crystal, functional, remark, result
CHNH2(a) → CNH2(a) + H(a) on the W(110) facet, harmonic transition-state theory on rev-vdW-DF2, this method missed its lab check on barriers, log₁₀ of the forward rate constant k_f (s⁻¹) at 200 °C 10.9; log₁₀ of the forward rate constant k_f (s⁻¹) at 300 °C 11.3; log₁₀ of the forward rate constant k_f (s⁻¹) at 400 °C 11.6; log10 of the backward rate constant in site⁻¹ s⁻¹ at 300 °C and unit coverages 5.5
"H loss from cyclo[C(CH2CH3)CCHCHCH]* to the surface, giving cyclo[C(CHCH3)CCHCHCH]* + H*, on Ru(10-15)", harmonic transition-state theory on RPBE//rev-vdW-DF2, -, log₁₀ of the forward rate constant k_f (s⁻¹) at 200 °C 8.4; log₁₀ of the forward rate constant k_f (s⁻¹) at 300 °C 9.2; log₁₀ of the forward rate constant k_f (s⁻¹) at 400 °C 9.8; log10 of the backward rate constant in site⁻¹ s⁻¹ at 300 °C and unit coverages 6.4
NH2N* → NHN* + H* on N/Ti-terminated TiN(100), harmonic transition-state theory on optB88-vdW//rev-vdW-DF2, the same calculation in rev-vdW-DF2 missed its lab check on barriers, log₁₀ of the forward rate constant k_f (s⁻¹) at 200 °C 3.1; log₁₀ of the forward rate constant k_f (s⁻¹) at 300 °C 4.7; log₁₀ of the forward rate constant k_f (s⁻¹) at 400 °C 5.9; log10 of the backward rate constant in site⁻¹ s⁻¹ at 300 °C and unit coverages 4.9
the reaction CH3C(CH)CH2* → CH3C(CH)CH* + H* on Mo(110), harmonic transition-state theory on RPBE//rev-vdW-DF2, -, log₁₀ of the forward rate constant k_f (s⁻¹) at 200 °C 10.4; log₁₀ of the forward rate constant k_f (s⁻¹) at 300 °C 10.9; log₁₀ of the forward rate constant k_f (s⁻¹) at 400 °C 11.3; log10 of the backward rate constant in site⁻¹ s⁻¹ at 300 °C and unit coverages 6.0
elementary step ScI3* + AlCl2* → AlCl2I* + ScI2* on Al/Sc-terminated Al3Sc(111), harmonic transition-state theory on optB88-vdW//rev-vdW-DF2, "the same calculation in rev-vdW-DF2 missed its lab check on barriers; the barrier may be too low, as DFT didn't follow the whole path; a lower minimum lies just before the saddle", base-10 logarithm of the per-site forward rate constant in s⁻¹ at 200 °C and unit coverages 4.3; base-10 logarithm of the per-site forward rate constant in s⁻¹ at 300 °C and unit coverages 5.9; base-10 logarithm of the per-site forward rate constant in s⁻¹ at 400 °C and unit coverages 7.0
CH3N(CH)CH* → CH3NCH* + CH* on Al/Ir-terminated IrAl(110), harmonic transition-state theory on rev-vdW-DF2, this method missed its lab check on barriers, log₁₀ of the forward rate constant k_f (s⁻¹) at 200 °C -2.3; log₁₀ of the forward rate constant k_f (s⁻¹) at 300 °C 0.4; log₁₀ of the forward rate constant k_f (s⁻¹) at 400 °C 2.2; log10 of the backward rate constant in site⁻¹ s⁻¹ at 300 °C and unit coverages 2.8
splitting of chemisorbed SiClI into adsorbed SiI and a chlorine adatom on Si-terminated Mo3Si(110), harmonic transition-state theory on r2SCAN+rVV10//rev-vdW-DF2, the same calculation in rev-vdW-DF2 missed its lab check on barriers, log₁₀ of the forward rate constant k_f (s⁻¹) at 200 °C 6.1; log₁₀ of the forward rate constant k_f (s⁻¹) at 300 °C 7.2; log₁₀ of the forward rate constant k_f (s⁻¹) at 400 °C 8.0; log10 of the backward rate constant in site⁻¹ s⁻¹ at 300 °C and unit coverages 8.2
the reaction CuI* + BH2* → Cu* + BH2I* on Cu(111), harmonic transition-state theory on RPBE//rev-vdW-DF2, no saddle was found on the path; a reactant or product has no intact minimum, base-10 logarithm of the per-site forward rate constant in s⁻¹ at 200 °C and unit coverages 9.5; base-10 logarithm of the per-site forward rate constant in s⁻¹ at 300 °C and unit coverages 10.2; base-10 logarithm of the per-site forward rate constant in s⁻¹ at 400 °C and unit coverages 10.7
"SiF* + * → F* + Si* on Ir(111), with * a surface site", harmonic transition-state theory on r2SCAN+rVV10//rev-vdW-DF2, the same calculation in rev-vdW-DF2 missed its lab check on barriers, log₁₀ of the forward rate constant k_f (s⁻¹) at 200 °C -11.0; log₁₀ of the forward rate constant k_f (s⁻¹) at 300 °C -6.8; log₁₀ of the forward rate constant k_f (s⁻¹) at 400 °C -3.9; log10 of the backward rate constant in site⁻¹ s⁻¹ at 300 °C and unit coverages 11.2
reaction AlH(CH3)2Cl* + RuCl(CO)3* → Ru(CH3)Cl(CO)3* + AlH(CH3)Cl* on the Al-terminated RuAl(100) surface, harmonic transition-state theory on r2SCAN+rVV10//rev-vdW-DF2, the same calculation in rev-vdW-DF2 missed its lab check on barriers, base-10 logarithm of the per-site forward rate constant in s⁻¹ at 200 °C and unit coverages -9.8; base-10 logarithm of the per-site forward rate constant in s⁻¹ at 300 °C and unit coverages -6.0; base-10 logarithm of the per-site forward rate constant in s⁻¹ at 400 °C and unit coverages -3.4; log10 of the backward rate constant in site⁻¹ s⁻¹ at 300 °C and unit coverages 2.0
reaction Mo(CH3C(CH2)(CH3)N)* → Mo* + CH3C(CH2)(CH3)N* on Mo/N-terminated β-Mo2N(001), harmonic transition-state theory on RPBE//rev-vdW-DF2, "the barrier may be too low, as DFT didn't follow the whole path", log₁₀ of the forward rate constant k_f (s⁻¹) at 200 °C 3.9; log₁₀ of the forward rate constant k_f (s⁻¹) at 300 °C 5.5; log₁₀ of the forward rate constant k_f (s⁻¹) at 400 °C 6.7; log10 of the backward rate constant in site⁻¹ s⁻¹ at 300 °C and unit coverages 8.9
the reaction CFCO* → CF* + CO* on Rh(211), harmonic transition-state theory on rev-vdW-DF2, this method missed its lab check on barriers, log₁₀ of the forward rate constant k_f (s⁻¹) at 200 °C 6.2; log₁₀ of the forward rate constant k_f (s⁻¹) at 300 °C 7.5; log₁₀ of the forward rate constant k_f (s⁻¹) at 400 °C 8.5; log10 of the backward rate constant in site⁻¹ s⁻¹ at 300 °C and unit coverages -2.4